r²SCAN+rVV10 run on orthorhombic BiSbAs2 in Pmc21 finished: V/N = 28 A^3/atom
Boltzmann equation in PET-OMat, on a structure that the potential relaxed and DFT didn't run on tetragonal ZnMn2WN4 in I-4, temperature: 300 (remark: without scattering by spins) finished: lattice thermal conductivity along the b axis at 300 K from the Boltzmann transport equation with a machine-learning potential = 11.42 W/m-K, lattice thermal conductivity along the c axis at 300 K (BTE, MLIP) = 11.24 W/m-K
r²SCAN run on MgBe3Se4 in I-42m finished: modulus of elasticity in shear = 39 GPa, tensile modulus = 99 GPa
r²SCAN run on rhombohedral ZnGaPS in R3m, temperature: 300, grain: 20 finished: c-axis κ_lat at 300 K from first-principles Boltzmann transport (r²SCAN) = 20.31 W/m-K
r²SCAN run on Hf2TaAl in Cmcm, (001) surface finished: workfunction = 4.4 eV
r²SCAN+rVV10 run on monoclinic germanium monosulfide (GeS) in C2/m finished: formation energy with respect to competing phases = 72 meV atom⁻¹, DOS at the Fermi level = 0.03 per eV per atom
HSE run on triclinic Cs3RbPb2Si2 in P1 finished: V/N = 45 A^3/atom
r²SCAN, static, by perturbation theory run on C2H4B7N7 in Pm finished: maximum static SHG coefficient for parallel polarizations = 10.95 pm/V, powder-averaged static SHG coefficient = 7.54 pm/V